Simulation summary

With PBEsol, we obtain for TaNi7 (Fm-3m) (+3% uniaxial strain along [110], other dimensions held) (remark: doubtful) a spin polarisation near the Fermi level of -28.43 % and a largest spin moment on one atom of 0.392 μB.
With PBEsol, we obtain for La3Ru2Zn4 (C2/m) a lowest optical phonon at the zone centre (negative if imaginary) of 26.37 cm⁻¹.
With r2SCAN, we obtain for Cu2HgSiO4 (Pmn21) (-1.5% uniaxial strain along [010]) a lattice constant a of 6.529 Å, a lattice constant b of 5.097 Å, a lattice constant c of 5.731 Å, a density of 7.309 g/cm³, a mean distance to the nearest neighbour of 1.806 Å and a shortest distance from Cu to its first shell of neighbours of 1.968 Å.
Calculations on an ultrathin sheet of ZrSn₃Se₈ with LDA yield a density of states within about 0.2 eV of the Fermi level of 0.129 states/eV per atom.
Calculations on Nb5Sn3C (P63/mcm) (on the lattice of Nb5Al3C) with PBEsol yield a density of states within about 0.4 eV of the Fermi level of 0.557 states/eV per atom.
With r2SCAN+D3(BJ), we obtain for F (I4/m) (at 4 GPa) a hole mass (harmonic mean over directions) of 4.076 m_e.
Calculations on La2NiGaO6 (C2/m) (no spin) with GAM (remark: doubtful: it includes the strain energy of another functional's geometry) yield an energy relative to the ferromagnetic start of 186.5 meV per Ni atom.
Calculations on Y₃ScAl₄ (Im-3m, No. 229) with r2SCAN yield an energy of formation of -0.44 eV per atom.
Calculations on CoSn₄ (Ccce, No. 68) (using the AuSn₄ cell parameters) with HISS yield a density of states within about 0.2 eV of the Fermi level of 0.456 states/eV per atom.
With rVV10, we obtain for C₂H₆N₁₀O₂ (P-1, No. 2) (pressure: 1.5 GPa) (remark: doubtful: two programs disagree under rVV10) a mean electron mass of 3.25 electron masses.
Calculations on β-zinc pyrovanadate ((001) in-plane biaxial strain of -4.5%, no out-of-plane cell relaxation) with PBEsol (remark: doubtful: it relaxed to a cell whose proportions differ from the given one's by over 8%) yield a calculated smallest direct gap of 1.909 eV.
With HSE06, we obtain for MoOs3 (Pmmn) (+0.75% biaxial strain in the (100) plane) a volume of 14.3 Å³ per atom.